Simulation summary

With r²SCAN+rVV10 on r²SCAN geometries, we obtain for the recoil ejection of Cl from the surface of H/Si(100)-(2×1) (1 H per dimer atom, then H → Cl at 6.8 nm⁻²) (outermost Cl atom with 1 Cl-Si bond to the surface, recoil along the outward surface normal, 1.18 nm² cell, 0 K) (remark: the same calculation in r2SCAN missed its lab check on differences between elements' cohesive energies) an energy to remove a neutral Cl atom to infinity without relaxation of 4.19 eV.